- Ne + K system (two neutral atoms in free space), lowest electronic state found, relative to the separate atoms: scalar-relativistic CCSD(T) (remark: not checked against measurements) interaction energy at a separation of 0.4 Å 913.4 eV, interaction energy at a separation of 0.45 Å 691.5 eV, interaction energy at a separation of 0.5 Å 516.8 eV, interaction energy at a separation of 0.6 Å 288.4 eV, interaction energy at a separation of 0.7 Å 169.2 eV, interaction energy at a separation of 0.8 Å 105.8 eV
- S + Ar system (two neutral atoms in free space), lowest electronic state found, relative to the separate atoms: scalar-relativistic LDA (remark: not checked against measurements) interaction energy at a separation of 0.15 Å 10208.0 eV, interaction energy at a separation of 0.2 Å 5860.6 eV, interaction energy at a separation of 0.25 Å 3704.0 eV, interaction energy at a separation of 0.3 Å 2546.0 eV, interaction energy at a separation of 0.35 Å 1807.8 eV, interaction energy at a separation of 0.4 Å 1280.5 eV
- P + V system (two neutral atoms in free space), lowest electronic state found, relative to the separate atoms: scalar-relativistic PBE0 (remark: not checked against measurements) interaction energy at a separation of 1 Å 65.64 eV, interaction energy at a separation of 1.1 Å 40.77 eV, interaction energy at a separation of 1.2 Å 25.47 eV, interaction energy at a separation of 1.3 Å 15.76 eV, interaction energy at a separation of 1.4 Å 9.486 eV, interaction energy at a separation of 1.5 Å 4.832 eV
- Cr + Pb system (two neutral atoms in free space), lowest electronic state found, relative to the separate atoms: scalar-relativistic MP2 (remark: not checked against measurements; less sure, as one determinant describes the pair poorly) interaction energy at a separation of 0.5 Å 2532.8 eV
- Sb + Ir system (two neutral atoms in free space), lowest electronic state found, relative to the separate atoms: scalar-relativistic CCSD(T) (remark: not checked against measurements; lacks spin-orbit coupling, which matters here) interaction energy at a separation of 1.8 Å 4.454 eV, interaction energy at a separation of 2 Å -1.201 eV, interaction energy at a separation of 2.2 Å -2.927 eV
- an isolated pair of neutral Hf and Ta atoms, lowest electronic state found, relative to the separate atoms: scalar-relativistic r2SCAN (remark: not checked against measurements; lacks spin-orbit coupling, which matters here) interaction energy at a separation of 1.8 Å 1.123 eV, interaction energy at a separation of 2 Å -1.870 eV, interaction energy at a separation of 2.2 Å -3.039 eV
- Hf + Pt system (two neutral atoms in free space), lowest electronic state found, relative to the separate atoms: scalar-relativistic ωB97M-V (remark: not checked against measurements; lacks spin-orbit coupling, which matters here) interaction energy at a separation of 1.8 Å 0.325 eV, interaction energy at a separation of 2 Å -3.547 eV
- an isolated pair of neutral Ru and Tl atoms, lowest electronic state found, relative to the separate atoms: scalar-relativistic r2SCAN (remark: not checked against measurements; lacks spin-orbit coupling, which matters here) interaction energy at a separation of 1.1 Å 186.7 eV, interaction energy at a separation of 1.2 Å 122.2 eV, interaction energy at a separation of 1.3 Å 80.36 eV, interaction energy at a separation of 1.4 Å 52.78 eV, interaction energy at a separation of 1.5 Å 34.52 eV, interaction energy at a separation of 1.6 Å 22.38 eV
- He + Si system (two neutral atoms in free space), lowest electronic state found, relative to the separate atoms: scalar-relativistic LDA (remark: not checked against measurements) interaction energy at a separation of 2 Å -0.002 eV, interaction energy at a separation of 2.2 Å -0.057 eV, interaction energy at a separation of 2.4 Å -0.070 eV, interaction energy at a separation of 2.6 Å -0.064 eV
- Pd + Sn system (two neutral atoms in free space), lowest electronic state found, relative to the separate atoms: scalar-relativistic ωB97M-V (remark: not checked against measurements) interaction energy at a separation of 1.4 Å 44.75 eV, interaction energy at a separation of 1.5 Å 27.92 eV, interaction energy at a separation of 1.6 Å 16.97 eV, interaction energy at a separation of 1.8 Å 5.066 eV, interaction energy at a separation of 2 Å 0.239 eV, interaction energy at a separation of 2.2 Å -1.479 eV
- Kr + Hf system (two neutral atoms in free space), lowest electronic state found, relative to the separate atoms: scalar-relativistic LDA (remark: not checked against measurements; lacks spin-orbit coupling, which matters here) interaction energy at a separation of 1.8 Å 8.697 eV, interaction energy at a separation of 2 Å 3.843 eV, interaction energy at a separation of 2.2 Å 1.611 eV, interaction energy at a separation of 2.4 Å 0.592 eV, interaction energy at a separation of 2.6 Å 0.165 eV, interaction energy at a separation of 2.8 Å -0.003 eV
- isolated neutral Cl–Cl atom pair, lowest electronic state found, relative to the separate atoms: scalar-relativistic Hartree-Fock (remark: not checked against measurements) interaction energy at a separation of 0.15 Å 10267.9 eV, interaction energy at a separation of 0.2 Å 5899.9 eV, interaction energy at a separation of 0.25 Å 3734.2 eV, interaction energy at a separation of 0.3 Å 2573.6 eV, interaction energy at a separation of 0.35 Å 1831.6 eV, interaction energy at a separation of 0.4 Å 1298.0 eV